- bare Mo(110), reaction Ru(tmm)(CO)3 → Ru(tmm)(CO)2* + CO* (Ru(tmm)(CO)3 = tricarbonyl(trimethylenemethane)ruthenium) at a full inhibitor layer of 3-hexyne (bound by hexyne → C6H9* + ½ H2; 3.3 per nm²), 1.54 nm² cell: rev-vdW-DF2//r2SCAN+rVV10 (remark: not checked against measurements; from a constrained structure, not a true saddle) E$_{TS}$ relative to the separated reactants 1.64 eV, activation barrier relative to the adsorbed state 2.06 eV, change in transition-state energy due to the inhibitor (inhibited − uninhibited, most favorable site on each) 6.39 eV
- gas-phase dissociative electron attachment e⁻ + BMeF2 → BF2 + CH3⁻: ωB97M-V//ωB97X-D3(BJ) (remark: not checked against measurements) thermodynamic energy threshold E$_{thr}$ at 0 K 4.71 eV
- gaseous GeH2(thf), name: dihydrido(tetrahydrofuran)germanium: B2GP-PLYP-D3(BJ)//ωB97X-D3(BJ) (remark: not checked against measurements) vertical ionization potential 7.82 eV, IP_ad 6.95 eV, EA_ad (anion is a loosely bound fragment complex) 0.51 eV, vertical detachment energy (VDE) of the anion as a loosely bound fragment complex 1.28 eV
- a-HfO$_2$ with Pt(111) top and bottom electrodes, Pt atom (bonded to 12 Pt at 2.74 to 2.83 Å; 4.6 Å into the electrode from the electrode's outer plane) in a stack: r2SCAN ΔSCF (remark: atoms' shifts narrowly missed their lab check; one small model of the interface; the stack has a lower, rebuilt form) ΔE$_B$(Pt 4f) relative to the mean line inside the electrode 0.01 eV
- amorphous In2O3, O atom (of a hydroxyl; neighbours In at 2.10 Å (which has 4 O), In at 2.13 Å (5 O); H at 0.983 Å; 0.98 Å from the defect) at interstitial H (charge +1; as a hydroxyl; nearest metals In at 2.7 Å, In at 2.8 Å, In at 3.1 Å, In at 3.2 Å and In at 3.2 Å): r2SCAN with half a core hole (remark: such values missed their lab check; a learned potential made the glass; includes a lasting rearrangement of the glass) defect-induced shift of the same atom's O K-edge onset 1.92 eV, O K-edge absorption centroid shift relative to the same atom without the defect 1.73 eV
- β-Si$_3$N$_4$(0001) (6.0 NH$_2$/nm², 6.0 NH/nm²), Si atom (in SiH2; bonded to 2 H, and to N of the surface) of the adsorbed product of the step N-SiH3* + H → N-SiH2* + H2 (earlier: SiH3(NiPr2) binds at N-H and loses NiPr2 as HNiPr2), 0.67 nm⁻² coverage: HSE06 ΔSCF on r2SCAN+rVV10 geometries (remark: its lab check passed, but had no case like this; the product may have lower forms; less sure, as electrons probably drifted into a level that the hole pulls down) Si 2p3/2 BE (vs. E$_{vac}$ of the adsorbate-free surface, one-point calibration to experiment) 104.88 eV, binding energy offset of the silicon 2p3/2 photoemission peak from the substrate's own peak 0.20 eV
- amorphous Al$_2$O$_3$ with 7.2 OH/nm², MoO2Br2 adsorbed on a full inhibitor layer of acetylacetone (enol) (bound by Hacac + OH* → C5H7O2* + H2O; 3.6 per nm²), less one molecule per cell,, surface cell area 1.11 nm², p = 10 Pa: transition-state theory on r2SCAN+rVV10 (remark: not checked against measurements; one patch of a glass that a learned potential made; the slab has a lower form; with estimated vibrations) log10 of the fractional coverage of physisorbed or chemisorbed intact molecules in equilibrium with the gas at 400 °C, not counting reactions -5.9
- reduced-density amorphous InGaZnO$_4$ (ρ = 5.53 g cm⁻³), O atom (bonded to 1 Ga and 2 Zn at 1.82 to 1.94 Å), no defects, quench #6: HSE06 on r2SCAN geometries (remark: such values missed their lab check; a learned potential made the glass) C_Q(¹⁷O) 4.85 MHz
- a-Al$_2$O$_3$-coated a-SiO$_2$, Al atom (bonded to 3 O at 1.73 to 1.88 Å; 1.6 Å from the defect's centre; 1.1 Å into the amorphous Al2O3 from the interface) at an O vacancy (charge 0; 1.2 Å into the amorphous Al2O3 from the interface) in a stack: PBEsol ΔSCF on HSE06 geometries (remark: atoms' shifts narrowly missed their lab check; one small model of the interface; the frozen core made Al's shifts 12% off in test molecules) Al 2p CLS vs. the same atom with the defect absent -1.07 eV, Al 2p chemical shift due to initial-state effects, relative to the same atom in the defect-free system -0.38 eV, final-state (screening) contribution to the Al 2p binding energy shift relative to the same atom in the defect-free structure -0.69 eV
- rutile germania (space group No. 136), Al at the Ge position, charge 0, spin 1/2, about Cs symmetry, nucleus: O with 1 Al at 1.97 Å and 2 Ge at 1.98 to 2.02 Å, with the most spin: r2SCAN on HSE06 geometries (remark: in a test radical the isotropic part was over 25% off the all-electron value) isotropic part of the ¹⁷O hyperfine tensor -53.4 MHz, A$_{dip}$(¹⁷O) (A∥ = A$_{iso}$ + 2A_dip) -69.2 MHz
- monoclinic gallium(III) oxide, C interstitial, net spin moment: 1 μB for charge +1, 0 μB for charge 0, metastable defect configuration for charge +1: DD-r2SCAN (remark: one charge is never the lowest (negative U); the host also self-traps holes; such barriers missed their lab check, and real ones can be far lower) hole capture barrier E$_b$ (classical, CCD, initial charge state q = 0) 1.33 eV, Marcus hole-capture barrier, q = 0 0.92 eV
- gaseous GaH3(NH3), name: amminetrihydridogallium: ωB97M-V//ωB97X-D3(BJ) (remark: not checked against measurements) vertical ionization potential 10.02 eV, adiabatic IE to a weakly bound cationic complex of fragments 8.55 eV
- monoclinic zirconium dioxide, F at the O position, charge 0, spin 1/2, on the O site with 3 Zr at a mean 2.09 Å, about C1 symmetry, nucleus: Zr with 7 O at 2.08 to 2.27 Å, 3.25 Å from the atom with the most spin: r2SCAN on HSE06 geometries (remark: hardly checked against measurements for such a metal; much of the isotropic part may be the PAW potential's error; the isotropic part is numerically unsure by about 3 MHz; the orbital term is left out, and may be large; the isotropic part lacks core polarization; in a test radical the isotropic part was over 25% off the all-electron value) a$_{iso}$(⁹¹Zr) 25.9 MHz
- gas-phase reaction CrO$_2$Cl$_2$ + HCOOH → CrO$_2$(HCOO)Cl + HCl: transition-state theory with Eckart tunneling on PBE0-D3(BJ)//ωB97X-D3(BJ) (remark: the same calculation in ωB97M-V missed its lab check on rates) log10 rate constant (cm3 molecule-1 s-1, 100 °C, high-P limit) -23.1, log10 rate constant (cm3 molecule-1 s-1, 200 °C, high-P limit) -21.4, log10 rate constant (cm3 molecule-1 s-1, 300 °C, high-P limit) -20.2, log10 rate constant (cm3 molecule-1 s-1, 400 °C, high-P limit) -19.3
- ZrTi$_2$H$_4$ (space group No. 227), structure optimized with r2SCAN: LAK (remark: its Fermi surface is small, so slight doping could change this greatly) ballistic conductance per unit area across the (001) plane 0.0291 ×10¹⁵ S/m², ballistic conductance per unit area across the (110) plane 0.0298 ×10¹⁵ S/m², ballistic conductance per unit area across the (111) plane 0.0295 ×10¹⁵ S/m²
- hydroxylated (001) surface of anatase TiO$_2$ with 4.7 terminal OH groups per nm², N atom (in C8H25HfN4; bonded to 2 C and Hf; one of 2 alike) of reacted Hf(NMe2)4 (turned into C8H25HfN4 (with H from the slab, on O and Ti)), 0.78 nm⁻² coverage: HSE06 ΔSCF on r2SCAN+rVV10 geometries (remark: not checked against measurements; the real surface's full reconstruction is left out; other products may be lower) N 1s BE shift from N attached to 2 C and one Hf in TDMAHf vapor 0.01 eV
- amorphous SiO$_2$ with an OH coverage of 4.1 nm⁻², etch step (*O)SiF3 + HF(g) + H2O(g) → *OH + H2O(g) + SiF4(g) (HF breaking the last Si-O back bond, with H2O as the proton's relay; once the site has reacted with 1 HF), four-coordinate silicon site, initial bond distances 1.56, 1.57 and 1.57 Å to fluorine and 1.59 Å to oxygen, 1.45 nm² cell: ωB97M-V//r2SCAN+rVV10 (remark: r2SCAN+rVV10 missed its lab check on barriers; a barrierless path may exist; one patch of a glass that a learned potential made; one site of one small amorphous model; the surface is metastable, as it has a lower form) E$_a$ from the adsorbed state 0.39 eV, transition state energy with respect to the separated reactants -0.82 eV, backward barrier from an intermediate 0.21 eV, overall activation barrier including product desorption (maximum energy increase from any state to a subsequent one) 1.13 eV
- Nb3B4 (space group Immm), axes a < b < c: r2SCAN + Boltzmann transport with electron-phonon scattering (remark: this method missed its lab check on Hall coefficients for a constant mean free path) weak-field ordinary Hall coefficient at 295 K with the magnetic field along the a axis -2.95 ×10⁻¹⁰ m³/C, ordinary R$_H$ (B ∥ b, B → 0, 295 K) -0.131 ×10⁻¹⁰ m³/C, R$_H$ (ordinary, B → 0, B ∥ c, T = 295 K, negative if electron-like) -0.965 ×10⁻¹⁰ m³/C, ordinary Hall coefficient R$_0$ in the weak-field limit at 295 K, averaged over directions (negative for electron-like carriers) -1.35 ×10⁻¹⁰ m³/C, 295 K Hall mobility calculated from directional means (phonon scattering only) 14 cm²/(V s)
- t-phase HfO$_2$ (space group P42/nmc) with 6.25 cation% La and 6.25 cation% Ta, zero stress, one Hf$_{28}$La$_2$Ta$_2$O$_{64}$ special quasirandom structure (SQS): r2SCAN meta-GGA (remark: not checked against measurements; the tetragonal cell is distorted, and is tetragonal only on average) mean electronic dielectric constant 4.74
- (Mg, Ta)-codoped w-AlN with Mg on 16.7% and Ta on 8.33% of cation sites, (0001) thin film under -2% biaxial strain, one quasirandom Al$_{36}$Mg$_8$Ta$_4$N$_{48}$ supercell: r2SCAN+rVV10 average Born effective charge of Al perpendicular to the c axis 2.58 e, mean BEC of Al along c 2.70 e, average Born effective charge of Mg perpendicular to the c axis 1.83 e, mean BEC of Mg along c 2.01 e, average Born effective charge of Ta perpendicular to the c axis 3.73 e, mean BEC of Ta along c 4.14 e
- the gas-phase dissociation Mg(thd) → Mg + thd, thd: 2,2,6,6-tetramethyl-3,5-heptanedionato: r2SCAN-D4//ωB97X-D3(BJ) (remark: not checked against measurements) BDE(0 K) 3.63 eV
- gaseous HfMeF, name: fluoro(methyl)hafnium: ωB97M-V//ωB97X-D3(BJ) (remark: the spin-orbit correction may lower a closed shell slightly too much) E(cation//cation) − E(cation//neutral) -0.21 eV, E(anion, optimized) − E(anion, neutral geometry) -0.07 eV
- non-crystalline In–Ga–Zn oxide with [In]:[Ga]:[Zn] = 10:1:1, O atom (bonded to 3 In and 1 Ga; 3.54 Å from the defect) at an O vacancy holding two H (charge +2; as one H on metal and a hydroxyl; the missing O was bonded to 4 In; nearest metals In at 2.1 Å, In at 2.2 Å, In at 2.3 Å, In at 2.3 Å and In at 3.4 Å): r2SCAN meta-GGA (remark: such values missed their lab check; a learned potential made the glass) C_Q(¹⁷O) 2.65 MHz, quadrupolar asymmetry 0.85
- clean (110) facet of W, reaction Mo(PhEt)2 → C16H19Mo* + H* (by C-H scission; Mo(PhEt)2 = bis(ethylbenzene)molybdenum) at a full inhibitor layer of bis(dimethylamino)dimethylsilane (bound by SiMe2(NMe2)2 → SiC4H12N* + C2H6N*; 1.3 per nm²), less one molecule per cell,, surface cell area 1.48 nm², p = 10 Pa: transition-state theory on rev-vdW-DF2//r2SCAN+rVV10 (remark: not checked against measurements; a structure isn't fully relaxed; with estimated vibrations) log10 of the reaction probability at 250 °C 0.0